DFT results

GGA-PBEsol gives amorphous Ta36Si24C40 (melt-quenched) (remark: some light atoms bonded to each other; a learned potential made the glass) a shortest Si–Si nearest-neighbor distance of 2.26 Å, a smallest distance between silicon and tantalum atoms of 2.44 Å, a smallest distance between silicon and carbon atoms of 1.80 Å, a shortest Ta–Ta nearest-neighbor distance of 2.69 Å, a smallest distance between tantalum and carbon atoms of 2.00 Å and a shortest C–C nearest-neighbor distance of 1.38 Å.

GGA-PBEsol gives vacancies created by randomly removing Ti atoms in pentatitanium trisilicide (space group P6_3/mcm, no. 193) (defect concentration 10% on the Ti sublattice, 6.2 per 100 sites overall, FM starting configuration) (remark: relaxed without spin) a minimum Si–Si nearest-neighbor distance of 2.65 Å, a closest Si···Ti contact of 2.48 Å and a minimum Ti–Ti nearest-neighbor distance of 2.49 Å.

GGA-PBEsol predicts that Ti36Si24C40 (amorphous) (liquid-quenched) (remark: some light atoms bonded to each other; not fully relaxed; a learned potential made the glass) has a shortest Si–Si nearest-neighbor distance of 2.29 Å, a smallest distance between silicon and titanium atoms of 2.42 Å, a smallest distance between silicon and carbon atoms of 1.79 Å, a shortest Ti–Ti nearest-neighbor distance of 2.70 Å, a smallest distance between titanium and carbon atoms of 1.95 Å and a shortest C–C nearest-neighbor distance of 1.35 Å.